Computed values

A sheet of Al3GaTe2Se2 was studied in vdW-DF2 (remark: doubtful: it includes the strain energy of another functional's geometry), where its E_f equals -0.55 eV atom⁻¹.

Within DFT (PBEsol), KLaHf2O6(100) surface (I-42m) (11.4 Å slab) is found to have a mean nearest-neighbour distance of 2.120 Å, a slab thickness d between the centres of the outermost atoms of 10.49 Å and a shortest interatomic distance d_min of 1.944 Å.

Within PET-OMAD-S (machine-learned potential), MgZn2S2Se (P3m1) is found to have a Hill-averaged shear modulus GH of 25.16 GPa, an isotropic Young's modulus in the Voigt–Reuss–Hill (VRH) scheme of 66.65 GPa, an elastic stiffness constant C11 of 103.3 GPa, an elastic stiffness constant C12 of 44.41 GPa, an elastic stiffness constant C13 of 38.95 GPa and an elastic stiffness constant C33 of 118.9 GPa.

Sb substituting for Se in chalcopyrite AgGaSe2 (I-42d) (6.25% Sb) was studied in DFT (PBEsol) (remark: doubtful), where its M_tot per cell equals 0.918 Bohr magnetons.

Within TPSS, antifluorite potassium sulfide(111) surface (4.2 Å slab) is found to have an ionisation energy of 3.07 eV.

Within SevenNet-l3i5 (machine-learned potential), In2NP(110) surface (Pmc21) (16.6 Å slab) is found to have a surface energy per unit area of 0.56 J/m^2.

Within optB86b-vdW, Ir3Pd2Ni3Si4 (Pm) (remark: doubtful: it includes the strain energy of another functional's geometry) is found to have an E_f of -0.50 eV atom⁻¹.

chalcopyrite silver indium telluride(110) surface (7.0 Å slab) was studied in DFT (r2SCAN) (remark: doubtful: it includes the strain energy of another functional's geometry), where its surface energy per unit area equals 0.28 J/m^2.

A (11-20) slab of Na2HCl (parent-cubic {110} orientation, with a thickness of about 7 Å) was studied in DFT (PBEsol), where its length of lattice vector a equals 6.429 Å, its lattice parameter b equals 6.452 Å and its out-of-plane distance between the outermost atoms equals 6.239 Å.

Zn substituting for Si (next to 2 Ge, 3 Mo, 3 Si and 2 W) in W2MoGe2Si4 (Cm) (1 in 12) was studied in DFT (PBEsol), where its substitution energy equals 1.09 eV.

Within DFT-LDA, ZrCuSiAs(100) surface (P4/nmm) (7.3 Å slab) is found to have a surface energy per unit area of 1.94 J/m^2.

ordered In0.5Al0.5P0.5Sb0.5(11-20) surface (R3m) (8.4 Å slab) was studied in DFT-LDA, where its conduction band minimum below the vacuum level equals 4.28 eV.

CsKPdBr4 (Pmmm) was studied in DFT (r2SCAN), where its one-third of the trace of the high-frequency dielectric tensor equals 2.846.

Within DFT-LDA, chromium monosilicide(001) surface (P213) (11.4 Å slab) (remark: doubtful: it includes the strain energy of another functional's geometry) is found to have a surface energy per unit area of 2.59 J/m^2.

Within DFT (PBE), WTa2 (Fmmm) is found to have a near-Fermi-level density of states (DOS, window half-width ≈ 0.2 eV) of 0.907 states/eV per atom.

Within LDA (VWN), Cu2ZrP2(0001) surface (P-3m1) (6.1 Å slab) (remark: doubtful: it includes the strain energy of another functional's geometry) is found to have a surface energy per unit area of 0.90 J/m^2.

rhodium dioxide(100) surface (P42/mnm) (4.5 Å slab) was studied in DFT (PBEsol), where its near-Fermi-level density of states (DOS, window half-width ≈ 0.2 eV) equals 1.053 states/eV per atom.

The (11-20) surface of CoNi (P-6m2) (6.1 Å film) was studied in DFT (PBEsol), where its surface energy per unit area equals 2.92 J/m^2.

Sr substituting for Ba in ThCr2Si2-type BaPd2As2 (I4/mmm) (1 in 5) was studied in r2SCAN+rVV10, where its near-Fermi-level density of states (DOS, window half-width ≈ 0.4 eV) equals 0.446 states/eV per atom.

ZrCuInBi (P4/nmm) was studied in PW91 (remark: doubtful: it includes the strain energy of another functional's geometry), where its E_f equals -0.11 eV atom⁻¹.

Within MACE-MPA-0 (machine-learned potential), InAlO3 (R32) is found to have an elastic stiffness constant C44 of 79.94 GPa, a highest Γ-point phonon frequency of the simulation cell of 654.6 cm-1, a Poisson's ratio from the Hill-averaged bulk and shear moduli of 0.299, a longitudinal acoustic velocity (polycrystalline average) of 7.199 km/s, an isotropic aggregate VS of 3.855 km/s and a θD from the mean sound velocity of 579.1 K.

Within optB88-vdW, a neutral N vacancy (next to 3 Ti and 3 Zr) in ZrTi2N3 (P-3m1) (24-atom cell, from the pure elements) (remark: doubtful: it includes the strain energy of another functional's geometry) is found to have a ΔEf of 3.34 eV.

Al substituting for Co (site 7 of 7) in Rh2Co7Ag3 (P3m1) (x_Al = 14.3%) was studied in DFT (PBEsol), where its length of lattice vector a equals 2.666 Å, its lattice parameter c equals 25.27 Å, its mean distance between the dopant and its 12 nearest neighbours equals 2.669 Å and its volumetric strain based on volume per atom equals 2.455 %.

Within DFT (r2SCAN), a (110) slab of PdAsSe (approximately 9 Å thick, with S on the outermost Se sites) is found to have an E_vac − EF of 5.24 eV.